Computed values

Task: estimate the DFT-LDA result for a boron-for-carbon substitution (B$_\text{C}$) (site 7 of 7) in monoclinic Si$_{8}$C$_{7}$Ge (space group Pm) (B doping level: 14.3%) (remark: doubtful).
Answer: DOS within ~0.4 eV of E$_{F}$ 0.050 states/eV per atom

Task: estimate the r2SCAN+rVV10 result for S substituting for N (site 6 of 8) in W2NbCrN4 (space group P3m1) (12.5% S).
Answer: DOS within ~0.4 eV of E$_{F}$ 0.516 states/eV per atom

Task: estimate the GGA-PBE result for tetragonal TaRuCo$_{2}$ (space group P4/mmm).
Answer: DOS within ~0.4 eV of E$_{F}$ 1.114 states/eV per atom

Q: What does GGA-PBEsol give for a tantalum-for-titanium substitution (Ta$_\text{Ti}$) (site 2 of 2) in orthorhombic Ti$_{3}$VSi$_{8}$ (space group C222) (1 out of 6)?
A: The DOS within ~0.4 eV of E$_{F}$ is 0.312 states/eV per atom.